Calculations on In-site Ga neighboring O-site N in bixbyite In$_{2}$O$_{3}$ [Ia-3] (charge +1, on the In site with 6 O at 2.13 to 2.23 Å) with r²SCAN yield a Bader charge of O (one atom 3.6 Å from the defect's centre) of -1.28 e, a Bader charge of In (mean over 3 atoms 3.7 Å from the defect's centre) of 1.93 e, a Bader charge of O (mean over 2 atoms 3.8 Å from the defect's centre) of -1.28 e, a Bader charge of O (one atom 3.9 Å from the defect's centre) of -1.28 e, a Bader charge of In (one atom 4.0 Å from the defect's centre) of 1.93 e and a Bader charge of O (one atom 4.3 Å from the defect's centre) of -1.28 e.
With HSE06 on r²SCAN+rVV10 geometries, we obtain for a free-standing HfO$_{2}$ slab (parent phase: polar orthorhombic Pca21, orientation: (101), cation layers: 8) (polar axis c, with 1 × (O added as a peroxide) on each face per 36 Å² cell) (remark: not checked against measurements; it may have no barrier to the lower form; only metastable) a vacuum level at the polarization's positive face minus that at its negative face of -3.12 eV.
Calculations on N substituting for Si, plus added H, near the SiO$_{2}$/Si(001) interface in structural model 3 (7.3 Å into the Si from interface 1) with HSE (remark: one site in one model; the passivant doesn't stay bonded at the defect) yield a net spin moment (charge state 0) of 0.00 μB.
Calculations on the band of the bend of OH bonded to Si (the lower in wavenumber of 2 such; one mode per cell) at the reacting site before the step O-Ru(C5H5)* + H2O + H2O → O-Ru(OH)* + CpH + H2O (earlier: RuCp2 binds at O-H and loses Cp as CpH) on α-cristobalite SiO2(101) with 4.9 single silanols per nm² (1.6 nm² cell) with GGA-PBEsol (remark: such values missed their lab check in r2SCAN+rVV10) yield a harmonic wavenumber of 1002 cm-1.
With ωB97M-V//r²SCAN+rVV10, we obtain for the etch reaction SnF4(s) + 2 NH3(g) → SnF4(NH3)2(g) of SnF$_{4}$ (bulk) [I4/mmm] (remark: only r2SCAN+rVV10 has a lab check's verdict) an overall reaction energy per atom removed of -0.45 eV.
Calculations on NH$_{2}$NH on the (10-15) surface of ruthenium precovered with 5.9 C$_{2}$H$_{5}$ species per nm² (1.35 nm² cell) with r²SCAN+rVV10//rev-vdW-DF2 (remark: the same calculation in rev-vdW-DF2 missed its lab check on clean surfaces; the layer rearranges into a higher form than its reference, and a lower one may exist; the layer has a lower arrangement that the search missed; the search may have missed a lower arrangement of the layer) yield a formation energy (against NH3(g) and H2(g)) of 0.80 eV and a change in adsorption energy from the clean surface (positive if weaker) of 0.85 eV.
Calculations on Si-doped MgZnO$_{2}$ (Pmc2₁) with 3.12% of the Mg sites replaced by Si (6.6×10²⁰ cm⁻³) (ordered alloy, periodic array of neutral dopants, at the undoped r2SCAN lattice, no spin-orbit coupling) with LAK on r²SCAN geometries (remark: the same calculation in HSE06 missed its lab check) yield a calculated change in the band gap (undoped host with as many electrons in jellium) of -0.011 eV, a rise of the absorption edge (undoped host with as many electrons in jellium) of 1.085 eV, an optical effective mass (undoped host with as many electrons in jellium) of 0.504 m_e and a unscreened plasma energy (undoped host with as many electrons in jellium) of 1.90 eV.
Calculations on the reaction Rh(CH2CHCH2)(CO)* → Rh(CH2CHCH2)* + CO* on Si-terminated MnP-type RhSi(011) (axes b < a < c) precovered with 6.3 Cl per nm² (1.58 nm² cell) with harmonic transition-state theory on RPBE//rev-vdW-DF2 (remark: the barrier may be far too high, as the path may not begin at the reactant's lowest pose) yield a log10 of the forward rate constant in s⁻¹ (200 °C) of 2.9, a log10 of the forward rate constant in s⁻¹ (300 °C) of 4.7, a log10 of the forward rate constant in s⁻¹ (400 °C) of 6.0 and a log10 of the backward rate constant in s⁻¹ (300 °C, per site at unit coverages) of 1.7.
Calculations on an O atom (bonded to 1 In and 2 Ga at 1.83 to 2.12 Å) in amorphous In-Ga-Zn oxide (In:Ga:Zn = 1:3:2) (defect-free, quenched sample 8) with r²SCAN with semicore states (remark: such values missed their lab check; a learned potential made the glass) yield a quadrupole coupling C_Q of ¹⁷O of 4.94 MHz.
Calculations on HCO on the (111) surface of iridium precovered with 3.9 CO species per nm² (1.03 nm² cell) with rev-vdW-DF2 yield a shortest bond from adsorbate C to surface Ir of 1.96 Å, a shortest bond from adsorbate O to surface Ir of 2.17 Å, a C-H bond length within the adsorbate of 1.11 Å and a C-O bond length within the adsorbate of 1.26 Å.
Calculations on a free-standing 0.56 nm diameter [10-10] nanowire of Al$_{3}$Ir [P6$_{3}$/mmc] (12 atoms per repeat, as Al9Ir3, 300 K, current along the wire) with PBEsol on rescaled r²SCAN geometries (remark: not checked against measurements; partly reconstructed from the ideal cut) yield a ballistic conductance (Fermi level shifted by -0.2 eV) of 0.997 G₀, a ballistic conductance (Fermi level shifted by -0.1 eV) of 0.933 G₀, a ballistic conductance (Fermi level shifted by +0.1 eV) of 0.787 G₀ and a ballistic conductance (Fermi level shifted by +0.2 eV) of 0.628 G₀.
With RPBE, we obtain for a single W adatom on Cu(111) covered by one pseudomorphic Ru layer (remark: the same calculation in r2SCAN+rVV10 missed its lab check on metal adatoms; the adatom is metastable, as it's lower once it enters or rearranges the surface; the adatom is partly embedded, or the surface buckles under it; the added element's arrangement is assumed) an adsorption energy from the free atom (negative if bound) of -7.015 eV.